Computed values

spinel Ga2O4Zn / DFT (PBEsol) / mean atomic volume: 10.4 Å^3/atom